DFT results

Task: estimate the rVV10 result for a sheet of Ni5GeS2 (space group I4/mmm) (1 layer).
Answer: E$_{vac}$ − E$_{F}$ 5.25 eV

Task: estimate the PBEsol result for the (001) surface of YCu$_{4}$ (space group I4/mmm) (thickness t = 8.9 Å).
Answer: E$_{vac}$ − E$_{F}$ 3.56 eV

Q: What does r²SCAN+SOC give for the (001) surface of Pt2Pd2Sn (space group C2/m) (13.3 Å film)?
A: The E$_{vac}$ − E$_{F}$ is 5.07 eV.

Task: estimate the PBEsol result for the (001) surface of rock-salt AgF (space group Fm-3m) (7.3 Å film) (remark: doubtful).
Answer: E$_{vac}$ − E$_{F}$ 5.43 eV

Task: estimate the LDA result for the (100) surface of CoGaGe (space group P4/nmm) (thickness t = 7.8 Å).
Answer: E$_{vac}$ − E$_{F}$ 4.89 eV

Q: What does HSEsol give for a slab cut parallel to the (001) plane of AuAgIn (thickness ≈ 9 Å, Sn substituted for the outermost Au) (remark: doubtful)?
A: The E$_{vac}$ − E$_{F}$ is 4.14 eV.

Task: estimate the HSE06 result for the (110) surface of V$_{5}$Se$_{4}$ (space group I4/m) (thickness t = 19.5 Å).
Answer: E$_{vac}$ − E$_{F}$ 3.95 eV

Q: What does PBEsol give for the (010) surface of Au5Sn2Sb2 (space group C2/m) (8.9 Å film) (remark: doubtful: the cells may differ in a second way, such as a distortion that only some of them made, so their differences needn't come from the stated change)?
A: The E$_{vac}$ − E$_{F}$ is 4.53 eV.

Task: estimate the HSE06 result for the (110) surface of IrGe$_{2}$ (space group Fm-3m) (thickness t = 16.7 Å).
Answer: E$_{vac}$ − E$_{F}$ 4.72 eV

Q: What does PBEsol give for the (11-20) surface of BaZn$_{2}$Al (space group R-3m) (thickness t = 6.6 Å)?
A: The E$_{vac}$ − E$_{F}$ is 3.38 eV.

Q: What does PBEsol give for the (010) surface of Ca$_{2}$Mg$_{3}$Au$_{2}$Ga (space group Cm) (thickness t = 4.4 Å)?
A: The E$_{vac}$ − E$_{F}$ is 3.21 eV.

Task: estimate the r2SCAN result for the (11-20) surface of BaNi3 (space group R-3m) (6.1 Å film).
Answer: E$_{vac}$ − E$_{F}$ 2.90 eV

Q: What does HSE06 give for the (100) surface of Ta3V2C5 (space group C2/m) (13.3 Å film)?
A: The E$_{vac}$ − E$_{F}$ is 4.18 eV.

Task: estimate the HISS result for the (110) surface of LaYAgCu (space group P4mm) (10.0 Å film).
Answer: E$_{vac}$ − E$_{F}$ 3.00 eV

Task: estimate the r2SCAN result for the (100) surface of Ta$_{5}$Au (space group Cmmm) (thickness t = 5.1 Å).
Answer: E$_{vac}$ − E$_{F}$ 4.00 eV

Q: What does HSE06 give for the (110) surface of Mg3La4Y (space group P4/mmm) (10.9 Å film)?
A: The E$_{vac}$ − E$_{F}$ is 2.92 eV.

Q: What does PBEsol give for the (010) surface of Rb$_{2}$Li$_{2}$PbO$_{4}$ (space group C2/m) (thickness t = 5.1 Å)?
A: The E$_{vac}$ − E$_{F}$ is 3.68 eV.

Q: What does HISS give for the (101) surface of CuAl5 (space group P4/mmm) (13.6 Å film)?
A: The E$_{vac}$ − E$_{F}$ is 4.02 eV.

Task: estimate the LDA result for the (100) surface of Sc$_{2}$Ti$_{2}$Sn$_{2}$O (space group I4/mmm) (thickness t = 4.1 Å).
Answer: E$_{vac}$ − E$_{F}$ 3.60 eV

Q: What does HSE06 give for the (10-10) surface of Ag$_{5}$Cu$_{4}$ (space group P31m) (thickness t = 4.1 Å)?
A: The E$_{vac}$ − E$_{F}$ is 4.22 eV.

Q: What does r2SCAN give for the (110) surface of Zr$_{2}$Ta$_{2}$Rh (space group I4/mmm) (thickness t = 7.0 Å)?
A: The E$_{vac}$ − E$_{F}$ is 4.20 eV.

Q: What does r2SCAN give for the (100) surface of YVGe (space group P4/nmm) (9.6 Å film) (remark: doubtful)?
A: The E$_{vac}$ − E$_{F}$ is 3.57 eV.

Task: estimate the SG4 result for the (11-20) surface of Sr$_{2}$PdAl (space group R3m) (thickness t = 17.4 Å).
Answer: E$_{vac}$ − E$_{F}$ 2.82 eV

Q: What does PBEsol give for a Bi$_\text{Se}$ center (next to 3 Ga) in a sheet of GaAlSe$_{2}$ (x_Bi = 12.5%) (remark: doubtful)?
A: The E$_{vac}$ − E$_{F}$ is 4.91 eV.

Task: estimate the r²SCAN+rVV10 result for the (11-20) surface of Ta$_{2}$Nb$_{2}$CN (space group P3m1) (thickness t = 7.8 Å).
Answer: E$_{vac}$ − E$_{F}$ 3.61 eV

Q: What does PBEsol give for the (001) surface of A15 Fe (thickness t = 9.4 Å)?
A: The E$_{vac}$ − E$_{F}$ is 4.11 eV.
Measurements on Fe (bcc, Im-3m) find a work function of 4.68 eV (single crystal, (001) face).

Q: What does PBEsol give for the (10-10) surface of NbMn$_{2}$ (space group P6$_{3}$/mmc) (thickness t = 8.2 Å)?
A: The E$_{vac}$ − E$_{F}$ is 4.23 eV.

Q: What does PBEsol give for the (001) surface of Mn$_{6}$Co$_{5}$Ni (space group Immm) (thickness t = 12.0 Å)?
A: The E$_{vac}$ − E$_{F}$ is 4.76 eV.

Q: What does PBEsol give for a slab cut parallel to the (11-20) plane of NbRuCo (thickness ≈ 8 Å, Cu substituted for the outermost Co)?
A: The E$_{vac}$ − E$_{F}$ is 4.97 eV.

Task: estimate the PBEsol result for the (10-11) surface of Ba$_{2}$Ca$_{7}$ (space group P-31m) (thickness t = 10.1 Å).
Answer: E$_{vac}$ − E$_{F}$ 2.50 eV

Q: What does HSE06 give for a (0001) film of NiCu2Al2 (about 10 Å thick (on the ordered crystal's own axes), with In for the outermost Al)?
A: The E$_{vac}$ − E$_{F}$ is 3.60 eV.

Q: What does HSEsol give for the (100) surface of SrIrSi (space group P4/nmm) (thickness t = 8.2 Å)?
A: The E$_{vac}$ − E$_{F}$ is 3.34 eV.